Relaxed structures from a DFT study of these cases:
- a 2-atom Ta cluster on α-cristobalite SiO2(101) with 2.4 OSiMe3 and 2.4 OH per nm²
- a single Ta adatom on α-cristobalite SiO2(101) with 2.4 OSiMe3 and 2.4 OH per nm²
- a 3-atom Ta cluster on α-cristobalite SiO2(101) with 2.4 OSiMe3 and 2.4 OH per nm²
- a 4-atom Ta cluster on α-cristobalite SiO2(101) with 2.4 OSiMe3 and 2.4 OH per nm²
- a 5-atom Ta cluster on α-cristobalite SiO2(101) with 2.4 OSiMe3 and 2.4 OH per nm²
- a 6-atom Ta cluster on α-cristobalite SiO2(101) with 2.4 OSiMe3 and 2.4 OH per nm²

They can include metastable forms and reference structures, such as a clean host or a free molecule. Learned potentials proposed many of the starting structures, and made any amorphous part.

A slab (C12H48O64Si36Ta4, net moment 2 μB), relaxed in r2SCAN+rVV10 with the first 40 atoms held:
164
Lattice="12.8567 0 0 -2.0524 12.6918 0 0 0 30.6" pbc="T T F"
H 7.08 2.814 2
H 3.353 5.987 2
H -0.375 9.16 2
H 8.755 12.333 2
H 1.73 0.184 2.474
H 10.859 3.357 2.474
H 7.132 6.53 2.474
H 3.405 9.703 2.474
O 5.86 1.102 3.332
O 2.133 4.275 3.332
O 11.262 7.448 3.332
O 7.535 10.621 3.332
Si 6.589 2.542 3.355
Si 2.862 5.715 3.355
Si -0.866 8.888 3.355
Si 8.264 12.061 3.355
Si 2.254 0.294 3.843
O 9.266 0.518 3.774
Si 11.383 3.467 3.843
O 5.539 3.691 3.774
Si 7.656 6.64 3.843
O 1.812 6.864 3.774
Si 3.929 9.813 3.843
O 10.942 10.037 3.774
O 0 2.816 3.898
O 9.129 5.989 3.898
O 5.402 9.162 3.898
O 1.675 12.335 3.898
Si 5.232 0.017 4.345
O 2.383 1.84 4.29
Si 1.505 3.19 4.345
O 11.512 5.013 4.29
Si 10.634 6.363 4.345
O 7.785 8.186 4.29
Si 6.907 9.536 4.345
O 4.058 11.358 4.29
O 7.806 2.577 4.414
O 4.078 5.75 4.414
O 0.351 8.923 4.414
O 9.48 12.096 4.414
Si 9.101 1.719 4.826
Si 1.643 8.067 4.841
Si 10.773 11.236 4.85
O 10.41 2.666 4.864
Si 5.383 4.891 4.863
O 6.678 5.853 4.863
O 2.955 9.011 4.869
O -0.771 12.185 4.866
O 10.668 7.054 5.799
O 6.928 10.171 5.834
O 5.326 0.617 5.851
O 1.549 3.765 5.868
O 8.841 1.067 6.268
O 1.379 7.488 6.325
O 10.533 10.657 6.337
O 5.258 4.319 6.378
O 9.43 5.186 7.099
O 5.73 8.337 7.246
O 2.044 11.472 7.222
Si 4.82 0.225 7.332
O 0.374 1.926 7.323
Si 10.124 6.633 7.255
Si 6.45 9.786 7.322
Si 1.053 3.386 7.364
O 11.015 0.54 7.662
Si 9.559 1.23 7.697
O 3.513 6.947 7.738
O -0.18 10.117 7.748
O 3.74 1.324 7.817
Si 2.027 7.562 7.796
O 9.036 7.697 7.778
Si -1.685 10.707 7.82
Si 5.829 4.43 7.898
O -0.013 4.496 7.862
O 5.386 10.867 7.886
O 9.704 2.779 8.081
O 7.337 3.887 8.06
Si 12.447 0.913 8.326
Si 8.925 4.183 8.278
O 11.383 6.657 8.265
Si 4.984 7.34 8.283
O 2.15 9.084 8.344
O 7.69 9.835 8.347
Si 1.311 10.461 8.253
O 6.003 0.227 8.444
O 2.285 3.397 8.428
O 5.809 5.965 8.419
O -1.598 12.221 8.392
O 8.621 0.461 8.753
Si -0.231 5.793 8.796
O 1.107 6.708 8.812
Si 8.925 8.915 8.835
O 10.293 9.78 8.809
Si 3.591 2.547 8.862
O 4.884 3.514 8.85
Si 5.319 12.149 8.869
O 9.317 4.843 9.68
O 4.896 8.053 9.746
O 1.311 11.107 9.746
O 12.271 1.57 9.768
H 4.512 8.936 9.771
H 0.924 11.986 9.809
H 8.602 11.953 10.002
O 3.419 1.904 10.339
O -0.571 5.367 10.323
O 8.627 8.367 10.308
O 5.325 11.692 10.423
H 6.859 2.092 10.659
H 9.82 2.521 10.676
H 6.971 5.705 10.722
H 2.382 5.827 10.928
H 2.164 4.091 11.006
C 8.948 11.721 11.01
H 10.046 11.653 10.974
H 5.823 0.833 11.223
H 8.579 10.711 11.243
H 5.836 6.879 11.404
C 6.675 1.443 11.523
Ta 11.484 2.12 11.498
Ta 9.998 4.227 11.47
C 1.971 5.02 11.541
C 6.803 6.399 11.545
H 10.328 6.523 11.471
H 0.858 0.704 11.581
H 0.932 2.501 11.723
H 8.176 3.855 11.714
Si 8.164 7.642 11.702
Si 0.171 5.403 11.826
H 2.444 12.1 11.81
Si 5.749 12.507 11.835
Si 3.133 1.536 11.916
H -0.386 7.832 11.856
C 1.274 1.545 12.14
H 0.774 11.786 12.193
C 9.706 6.79 12.341
H 6.303 2.066 12.35
C 1.591 12.49 12.36
Ta 8.719 2.206 12.475
H 4.465 3.559 12.529
H 2.523 5.013 12.481
H 6.779 5.816 12.471
C 0.139 7.145 12.523
H 6.852 9.568 12.488
H 1.162 7.513 12.625
Ta 10.282 0.193 12.68
C 11.923 4.215 12.733
H 4.091 10.856 12.743
H 10.34 7.436 12.948
C 7.63 8.941 12.929
H 9.454 5.925 12.978
C 3.935 2.774 13.07
H -0.437 3.257 13.065
H 1.013 1.469 13.197
H 8.455 9.585 13.245
C 4.845 11.524 13.166
H 9.437 3.764 13.273
H 1.839 12.461 13.425
H -0.334 7.2 13.504
H 4.64 2.28 13.741
H 3.182 3.255 13.697
H 11.608 4.588 13.712
H 7.209 8.466 13.819
H 5.545 10.925 13.752
H 4.358 12.21 13.865

A slab (C12H48O64Si36Ta4), relaxed in r2SCAN+rVV10 with the first 40 atoms held:
164
Lattice="12.8567 0 0 -2.0524 12.6918 0 0 0 30.6" pbc="T T F"
H 7.08 2.814 2
H 3.353 5.987 2
H -0.375 9.16 2
H 8.755 12.333 2
H 1.73 0.184 2.474
H 10.859 3.357 2.474
H 7.132 6.53 2.474
H 3.405 9.703 2.474
O 5.86 1.102 3.332
O 2.133 4.275 3.332
O 11.262 7.448 3.332
O 7.535 10.621 3.332
Si 6.589 2.542 3.355
Si 2.862 5.715 3.355
Si -0.866 8.888 3.355
Si 8.264 12.061 3.355
Si 2.254 0.294 3.843
O 9.266 0.518 3.774
Si 11.383 3.467 3.843
O 5.539 3.691 3.774
Si 7.656 6.64 3.843
O 1.812 6.864 3.774
Si 3.929 9.813 3.843
O 10.942 10.037 3.774
O 0 2.816 3.898
O 9.129 5.989 3.898
O 5.402 9.162 3.898
O 1.675 12.335 3.898
Si 5.232 0.017 4.345
O 2.383 1.84 4.29
Si 1.505 3.19 4.345
O 11.512 5.013 4.29
Si 10.634 6.363 4.345
O 7.785 8.186 4.29
Si 6.907 9.536 4.345
O 4.058 11.358 4.29
O 7.806 2.577 4.414
O 4.078 5.75 4.414
O 0.351 8.923 4.414
O 9.48 12.096 4.414
Si 9.105 1.725 4.83
Si 1.645 8.068 4.845
Si 10.778 11.235 4.831
O 10.411 2.676 4.865
Si 5.379 4.889 4.85
O 6.68 5.85 4.866
O 2.962 9.002 4.865
O -0.784 12.2 4.866
O 5.35 0.75 5.776
O 10.711 7.02 5.822
O 1.47 3.717 5.882
O 6.887 10.116 5.872
O 8.94 1.105 6.304
O 5.199 4.304 6.343
O 1.415 7.497 6.344
O 10.577 10.558 6.28
O 2.196 11.518 6.997
O 9.565 5.143 7.188
Si 4.853 0.304 7.25
Si 10.215 6.61 7.298
Si 6.472 9.79 7.406
Si 1.141 3.544 7.456
O 5.771 8.336 7.454
O 0.043 10.172 7.548
O 3.745 1.371 7.746
Si -1.459 10.701 7.663
O 11.11 0.592 7.779
Si 9.627 1.228 7.752
O 0.337 2.174 7.777
O 7.386 3.826 7.789
Si 5.868 4.374 7.815
O 3.529 6.929 7.781
Si 2.109 7.693 7.784
O 9.091 7.663 7.804
O 0.221 4.781 7.924
O 5.452 10.869 8.032
O -1.397 12.267 8.027
O 9.767 2.761 8.234
O 2.348 9.215 8.246
Si 1.497 10.622 8.174
O 6.103 0.363 8.27
O 2.486 3.584 8.331
Si 8.901 4.121 8.253
O 7.808 9.842 8.346
Si 12.585 0.822 8.38
O 5.89 5.901 8.361
O 11.411 6.686 8.37
Si 5.002 7.253 8.385
O 10.487 9.773 8.689
O 8.704 0.416 8.769
Si 3.663 2.577 8.816
O 5.033 3.442 8.822
Si 9.059 8.939 8.781
O 1.103 7.077 8.94
Si 5.291 12.238 8.888
Si -0.129 5.964 8.955
O 1.616 11.54 9.462
O 9.03 4.693 9.762
O 4.9 7.73 9.926
O 12.543 0.77 10.047
H 8.373 5.31 10.098
H 4.178 8.307 10.215
O 3.372 2.024 10.284
O 9.057 8.503 10.351
H 11.876 1.308 10.497
O -0.291 5.464 10.463
O 5.128 12.017 10.473
H 7.572 2.513 10.591
H 6.864 6.278 10.591
H 6.305 9.745 10.569
Ta -1.468 9.495 10.753
Ta 0.746 8.457 10.853
H 9.835 1.449 11.084
H 5.976 1.96 11.073
Ta 0.858 10.922 11.221
H 8.091 12.394 11.227
C 7.016 2.012 11.388
H 3.661 4.862 11.427
Ta -1.46 11.828 11.542
C 7.275 6.546 11.566
C 6.72 9.601 11.562
Si 7.739 0.322 11.693
C 9.607 0.548 11.665
H 0.891 3.092 11.658
H 5.179 4.027 11.738
Si 7.984 8.266 11.661
Si 3.29 2.449 11.88
H 7.999 5.8 11.908
H 7.193 10.533 11.875
C 4.137 4.104 12.054
Si -0.405 5.928 12.084
H 10.887 7.8 12.069
H 4.604 0.394 12.192
H 10.341 4.677 12.24
H 5.886 9.399 12.238
H 1.118 1.463 12.341
H 7.079 2.645 12.277
H 6.426 6.495 12.254
C -0.877 7.702 12.261
C 1.489 2.5 12.353
H 1.981 6.588 12.352
H 1.308 9.446 12.362
H 9.989 0.69 12.68
H 11.683 3.661 12.77
C 11.275 4.674 12.809
H -0.135 11.495 12.819
C 4.134 1.11 12.875
H 1.773 4.913 12.852
C 1.293 5.885 12.852
H 4.12 4.47 13.083
H -0.758 7.985 13.314
C 8.839 8.422 13.301
H 9.48 9.308 13.349
H 4.211 11.752 13.256
C 5.181 12.249 13.314
H 1.332 2.876 13.367
H 3.418 0.565 13.492
H 4.925 1.494 13.521
H 9.423 7.548 13.591
H 5.915 11.511 13.639
H 11.045 4.904 13.852
H 1.211 6.233 13.886
H 8.039 8.542 14.041
H 7.171 0.322 14.093

A slab (C12H48O64Si36Ta4), relaxed in r2SCAN+rVV10 with the first 40 atoms held:
164
Lattice="12.8567 0 0 -2.0524 12.6918 0 0 0 30.6" pbc="T T F"
H 7.08 2.814 2
H 3.353 5.987 2
H -0.375 9.16 2
H 8.755 12.333 2
H 1.73 0.184 2.474
H 10.859 3.357 2.474
H 7.132 6.53 2.474
H 3.405 9.703 2.474
O 5.86 1.102 3.332
O 2.133 4.275 3.332
O 11.262 7.448 3.332
O 7.535 10.621 3.332
Si 6.589 2.542 3.355
Si 2.862 5.715 3.355
Si -0.866 8.888 3.355
Si 8.264 12.061 3.355
Si 2.254 0.294 3.843
O 9.266 0.518 3.774
Si 11.383 3.467 3.843
O 5.539 3.691 3.774
Si 7.656 6.64 3.843
O 1.812 6.864 3.774
Si 3.929 9.813 3.843
O 10.942 10.037 3.774
O 0 2.816 3.898
O 9.129 5.989 3.898
O 5.402 9.162 3.898
O 1.675 12.335 3.898
Si 5.232 0.017 4.345
O 2.383 1.84 4.29
Si 1.505 3.19 4.345
O 11.512 5.013 4.29
Si 10.634 6.363 4.345
O 7.785 8.186 4.29
Si 6.907 9.536 4.345
O 4.058 11.358 4.29
O 7.806 2.577 4.414
O 4.078 5.75 4.414
O 0.351 8.923 4.414
O 9.48 12.096 4.414
Si 9.103 1.72 4.831
Si 1.647 8.07 4.824
O -0.774 12.16 4.841
O 10.403 2.674 4.87
Si 5.369 4.891 4.851
O 6.683 5.836 4.869
O 2.953 9.024 4.869
Si 10.764 11.215 4.905
O 5.274 0.666 5.842
O 1.603 3.955 5.775
O 10.739 6.961 5.837
O 6.945 10.142 5.844
O 8.858 1.103 6.309
O 1.441 7.461 6.3
O 5.125 4.325 6.351
O 10.516 10.611 6.395
O 0.402 2.199 7.131
O 9.541 5.018 7.148
O 5.602 8.285 7.151
Si 1.098 3.622 7.271
Si 10.147 6.518 7.259
Si 6.39 9.69 7.28
O 2.05 11.597 7.33
Si 4.848 0.336 7.361
O 11.18 0.732 7.549
O 8.939 7.52 7.634
O -1.227 12.481 7.644
Si 9.658 1.169 7.703
O -0.156 10.048 7.707
O 7.26 3.784 7.753
Si 5.78 4.417 7.825
O 0.072 4.755 7.799
Si 2.075 7.61 7.762
O 5.341 10.8 7.812
O 3.499 6.86 7.855
Si -1.645 10.828 7.909
O 3.803 1.402 7.975
Si 12.675 1.11 8.209
Si 8.767 4.089 8.227
O 2.298 9.16 8.193
Si 1.323 10.448 8.18
O 6.17 0.335 8.325
O 9.526 2.662 8.34
O 2.349 3.615 8.303
O 5.899 5.946 8.347
Si 5.003 7.283 8.275
O 11.264 6.625 8.423
O 7.567 9.6 8.374
O 8.86 0.154 8.74
Si 8.849 8.691 8.743
O 1.038 6.98 8.808
O 10.21 9.585 8.768
Si 5.346 12.082 8.778
Si 3.537 2.711 8.895
O 4.896 3.59 8.897
Si -0.195 5.935 8.855
H 11.067 2.83 9.178
O 11.979 2.543 9.351
O 8.843 4.745 9.706
O 1.278 11.081 9.731
H 8.664 5.689 9.805
O 5.042 7.969 9.751
H 4.807 8.899 9.822
Ta -0.711 12.465 9.774
O 8.647 7.931 10.16
O 5.21 11.58 10.31
O 3.181 2.266 10.405
O -0.268 5.554 10.428
H 0.943 10.443 10.383
Ta 10.266 11.002 10.533
Ta 12.342 1.185 10.817
H -0.2 8.53 10.78
Ta 8.251 12.402 10.757
H 7.27 1.792 10.902
H 2.925 6.299 10.994
H 1.55 8.475 11.042
H 5.552 1.439 11.085
H 2.399 4.669 11.37
C 0.584 8.183 11.463
C 6.528 1.321 11.557
H 0.424 3.277 11.645
C 2.318 5.709 11.686
Si 0.55 6.31 11.666
H 6.614 9.486 11.695
H -0.192 11.962 11.732
Si 8.52 7.945 11.81
H 10.81 8.943 11.814
Si 4.983 12.247 11.818
Si 2.56 1.863 11.876
H 1.596 12.333 11.929
H 2.992 10.789 12.035
C 2.64 0.01 12.12
H 7.862 5.571 12.097
H 9.615 5.718 12.082
H 6.083 7.871 12.158
C 6.862 8.62 12.311
C 0.889 2.617 12.391
C 8.696 6.198 12.422
H 0.448 8.693 12.421
H 6.534 1.889 12.488
C 9.929 8.988 12.474
H 9.615 10.042 12.615
H 7.253 11.388 12.612
H 9.249 0.495 12.65
H 2.768 5.797 12.679
C 3.81 11.095 12.69
H 0.139 1.879 12.791
H 4.208 3.494 12.786
C 6.593 12.264 12.787
H 4.356 10.191 12.976
C 3.753 2.567 13.146
C -0.389 5.903 13.225
H 0.391 12.575 13.193
H 1.032 3.243 13.28
H -0.699 4.857 13.266
H 11.563 6.511 13.284
H 4.56 1.87 13.373
H 10.295 8.651 13.449
H 6.859 8.925 13.362
H 8.7 6.201 13.516
H 3.382 11.53 13.595
H 6.382 12.236 13.862
H 3.236 2.789 14.083
H 0.211 6.119 14.114

A slab (C12H48O64Si36Ta4), relaxed in r2SCAN+rVV10 with the first 40 atoms held:
164
Lattice="12.8567 0 0 -2.0524 12.6918 0 0 0 30.6" pbc="T T F"
H 7.08 2.814 2
H 3.353 5.987 2
H -0.375 9.16 2
H 8.755 12.333 2
H 1.73 0.184 2.474
H 10.859 3.357 2.474
H 7.132 6.53 2.474
H 3.405 9.703 2.474
O 5.86 1.102 3.332
O 2.133 4.275 3.332
O 11.262 7.448 3.332
O 7.535 10.621 3.332
Si 6.589 2.542 3.355
Si 2.862 5.715 3.355
Si -0.866 8.888 3.355
Si 8.264 12.061 3.355
Si 2.254 0.294 3.843
O 9.266 0.518 3.774
Si 11.383 3.467 3.843
O 5.539 3.691 3.774
Si 7.656 6.64 3.843
O 1.812 6.864 3.774
Si 3.929 9.813 3.843
O 10.942 10.037 3.774
O 0 2.816 3.898
O 9.129 5.989 3.898
O 5.402 9.162 3.898
O 1.675 12.335 3.898
Si 5.232 0.017 4.345
O 2.383 1.84 4.29
Si 1.505 3.19 4.345
O 11.512 5.013 4.29
Si 10.634 6.363 4.345
O 7.785 8.186 4.29
Si 6.907 9.536 4.345
O 4.058 11.358 4.29
O 7.806 2.577 4.414
O 4.078 5.75 4.414
O 0.351 8.923 4.414
O 9.48 12.096 4.414
Si 9.112 1.726 4.837
Si 5.373 4.892 4.85
Si 1.645 8.06 4.846
O 10.407 2.686 4.862
O 6.678 5.846 4.863
O 2.948 9.017 4.865
Si 10.779 11.236 4.852
O -0.778 12.194 4.867
O 1.573 3.833 5.817
O 10.674 6.977 5.842
O 5.228 0.585 5.862
O 6.926 10.144 5.857
O 8.984 1.139 6.33
O 5.159 4.306 6.334
O 1.407 7.432 6.311
O 10.59 10.661 6.36
O 0.253 2.128 7.277
Si 1.515 3.152 7.27
Si 10.573 6.38 7.339
O 9.289 5.399 7.396
O 5.594 8.489 7.373
Si 6.808 9.552 7.363
Si 3.083 12.682 7.363
O 1.846 11.655 7.499
O 2.861 2.357 7.617
O 11.914 5.558 7.694
O 8.2 8.813 7.724
O 4.452 11.892 7.707
Si 9.556 1.382 7.819
Si 5.751 4.463 7.831
O 3.512 6.901 7.804
Si 2.049 7.588 7.787
Si -1.616 10.826 7.829
O 7.226 3.795 7.88
O -0.19 10.109 7.921
O 11.027 0.738 8.02
O 9.658 2.935 8.224
O 2.228 9.139 8.158
O -1.491 12.384 8.246
Si 12.563 1.052 8.345
O 5.909 6.014 8.256
Si 4.982 7.336 8.325
O 5.009 1.18 8.44
Si 8.706 4.242 8.357
O 1.285 4.3 8.366
O 10.404 7.59 8.398
Si 1.316 10.443 8.446
O 6.582 10.705 8.485
O 8.529 0.628 8.794
Si 3.929 2.328 8.848
Si 0.241 5.463 8.791
O 1.064 6.857 8.85
Si 5.613 11.959 8.819
O 4.753 3.733 8.866
Si 9.33 8.7 8.862
O 10.195 10.139 8.92
O -0.023 1.775 9.84
H 0.151 2.737 9.834
O 4.945 7.97 9.815
O 8.717 4.836 9.863
O 1.41 10.777 10.01
O 3.182 2.065 10.226
O -0.359 4.979 10.188
H 7.065 2.25 10.296
O 8.729 8.466 10.304
O 4.962 11.997 10.317
H 8.309 4.296 10.547
H 4.748 7.402 10.562
Ta 10.449 10.965 11.03
H 9.925 0.534 11.13
H 6.261 9.844 11.29
Ta 2.846 11.71 11.301
C 7.182 2.074 11.369
H 11.164 7.353 11.39
Si 3.36 0.922 11.533
Ta 0.452 0.595 11.643
H 0.02 7.696 11.632
Si 7.524 0.26 11.715
H 8.037 2.652 11.738
Si -0.446 5.288 11.824
Ta 0.17 11.235 11.804
C 9.349 0.056 11.928
H 6.28 2.425 11.872
Si 8.348 8.61 11.945
H 10.095 4.52 12.007
C -0.819 7.092 11.991
H 7.618 11.709 11.989
H 11.212 3.158 12.111
H 7.701 6.233 12.055
C 6.603 9.244 12.134
H 1.507 3.832 12.241
H 1.982 5.527 12.181
H 5.895 8.425 12.266
C 11.043 4.189 12.431
H 10.063 12.141 12.396
C 1.208 4.841 12.538
H 1.98 10.708 12.484
H 9.365 6.436 12.624
C 8.37 6.878 12.63
C 9.586 9.772 12.639
H 4 3.046 12.702
H 9.639 0.53 12.871
H 10.496 9.21 12.9
C 4.321 12.129 12.863
C 3.571 2.09 13.013
H -1.018 7.387 13.023
H 6.554 9.859 13.035
H -0.475 12.531 12.956
H 4.797 11.199 13.198
H 2.628 2.289 13.527
H 10.958 4.182 13.519
C 12.624 1.297 13.618
H 11.553 1.534 13.588
H 1.21 4.873 13.63
H 0.225 9.172 13.611
H 9.231 10.249 13.556
H 4.235 1.622 13.743
H 8.018 6.894 13.665
C -0.052 10.228 13.741
H 3.972 12.685 13.732
H 0.301 2.227 13.865
H -1.039 10.265 14.206
H -0.09 0.61 14.454
H 0.668 10.642 14.454

A slab (C12H48O64Si36Ta4), relaxed in rev-vdW-DF2 with the first 40 atoms held:
164
Lattice="12.8567 0 0 -2.0524 12.6918 0 0 0 30.6" pbc="T T F"
H 7.08 2.814 2
H 3.353 5.987 2
H -0.375 9.16 2
H 8.755 12.333 2
H 1.73 0.184 2.474
H 10.859 3.357 2.474
H 7.132 6.53 2.474
H 3.405 9.703 2.474
O 5.86 1.102 3.332
O 2.133 4.275 3.332
O 11.262 7.448 3.332
O 7.535 10.621 3.332
Si 6.589 2.542 3.355
Si 2.862 5.715 3.355
Si -0.866 8.888 3.355
Si 8.264 12.061 3.355
Si 2.254 0.294 3.843
O 9.266 0.518 3.774
Si 11.383 3.467 3.843
O 5.539 3.691 3.774
Si 7.656 6.64 3.843
O 1.812 6.864 3.774
Si 3.929 9.813 3.843
O 10.942 10.037 3.774
O 0 2.816 3.898
O 9.129 5.989 3.898
O 5.402 9.162 3.898
O 1.675 12.335 3.898
Si 5.232 0.017 4.345
O 2.383 1.84 4.29
Si 1.505 3.19 4.345
O 11.512 5.013 4.29
Si 10.634 6.363 4.345
O 7.785 8.186 4.29
Si 6.907 9.536 4.345
O 4.058 11.358 4.29
O 7.806 2.577 4.414
O 4.078 5.75 4.414
O 0.351 8.923 4.414
O 9.48 12.096 4.414
Si 9.107 1.719 4.848
Si 1.649 8.066 4.84
O 10.414 2.675 4.895
Si 5.371 4.887 4.868
O 6.692 5.836 4.895
O 2.961 9.023 4.895
Si 10.763 11.209 4.925
O -0.767 12.159 4.867
O 5.28 0.705 5.838
O 1.595 3.916 5.812
O 10.727 6.957 5.857
O 6.95 10.136 5.861
O 8.854 1.114 6.339
O 1.431 7.433 6.315
O 5.109 4.315 6.373
O 10.489 10.594 6.419
O 0.277 2.204 7.181
O 9.546 4.986 7.183
O 5.664 8.222 7.185
O 2.01 11.565 7.195
Si 4.801 0.314 7.335
Si 1.056 3.6 7.315
Si 10.14 6.504 7.291
Si 6.407 9.664 7.309
O 11.123 0.645 7.704
O 8.906 7.491 7.683
O -0.155 10.015 7.708
O -1.236 12.477 7.673
Si 9.598 1.15 7.774
O 7.257 3.729 7.771
O 0.071 4.786 7.833
Si 2.087 7.595 7.777
O 5.296 10.735 7.832
Si 5.77 4.369 7.858
O 3.51 6.823 7.871
Si -1.659 10.796 7.943
O 3.712 1.342 7.973
Si 1.34 10.435 8.13
O 2.342 9.159 8.179
Si 12.641 1.097 8.307
Si 8.758 4.072 8.281
Si 5.018 7.247 8.324
O 6.081 0.281 8.354
O 9.529 2.643 8.444
O 2.292 3.557 8.388
O 5.899 5.891 8.433
O 7.595 9.628 8.42
O 11.247 6.631 8.478
O 8.75 0.137 8.765
Si 8.86 8.674 8.802
O 10.281 9.491 8.81
Si 5.264 12.021 8.812
Si 3.504 2.643 8.941
O 4.878 3.514 8.914
Si -0.195 5.956 8.917
O 1.042 7.016 8.858
H 11.085 2.813 9.379
O 12.035 2.609 9.519
O 1.373 11.13 9.676
Ta -0.613 12.445 9.728
O 8.795 4.753 9.761
H 8.617 5.71 9.833
O 5.033 7.952 9.803
H 4.798 8.895 9.858
O 8.644 7.921 10.236
O 5.097 11.5 10.345
H 1.207 10.471 10.381
O 3.241 2.161 10.473
O -0.25 5.598 10.507
Ta 10.459 10.837 10.628
Ta 8.566 12.285 10.572
H 7.533 1.797 10.832
H 2.942 6.071 10.838
Ta 12.522 1.169 10.904
H 5.784 1.562 11.048
H -0.073 8.624 11.019
H 1.705 8.45 11.092
C 6.765 1.391 11.514
H 2.446 4.555 11.608
C 0.761 8.188 11.597
H -0.217 11.795 11.643
C 2.401 5.648 11.698
Si 0.647 6.304 11.739
H 6.571 9.446 11.804
Si 5.114 12.286 11.83
Si 2.611 1.701 11.944
Si 8.506 7.898 11.901
H 0.524 3.232 11.953
H 10.857 8.771 12.05
H 1.55 12.102 12.037
C 0.543 12.525 12.149
H 7.855 5.5 12.164
H 9.623 5.669 12.162
H 6.059 7.809 12.248
H 3.113 10.883 12.344
H 7.499 11.376 12.262
H 6.821 1.987 12.438
C 6.838 8.569 12.409
H 9.455 0.484 12.481
C 8.687 6.138 12.5
C 0.98 2.463 12.604
H 2.949 5.939 12.61
H 0.759 8.651 12.598
C 9.915 8.926 12.614
H 9.624 10.011 12.636
C 6.831 12.228 12.596
H 0.195 1.708 12.939
C 3.959 11.287 12.918
H 4.151 3.369 13.02
H 4.783 1.722 13.212
C 3.866 2.322 13.21
H 0.231 12.37 13.197
C -0.263 5.887 13.324
H 4.51 10.427 13.329
H -0.533 4.824 13.389
H 11.66 6.466 13.389
H 6.836 8.859 13.472
H 1.18 2.96 13.572
H 8.683 6.14 13.602
H 10.147 8.655 13.657
H 6.776 12.06 13.686
H 3.56 11.867 13.764
H 3.428 2.269 14.221
H 0.349 6.141 14.204
